Calculated properties

HfLuO6Ta [Pna21, orthorhombic]; r²SCAN; calculated minimum vertical gap between the valence and conduction bands 4.60 eV
Mn3FeAsSe3 [Cm]; r²SCAN; calculated minimum vertical gap between the valence and conduction bands 1.00 eV
Mg2Na3O6Sb [C2/m, monoclinic]; HSE06; calculated minimum vertical gap between the valence and conduction bands 5.28 eV
Rb2KBF6 [Fm-3m]; HSE06; calculated minimum vertical gap between the valence and conduction bands 8.61 eV; theoretical density 3.74 g/cm3; decomposition energy (negative if stable) 335 meV atom⁻¹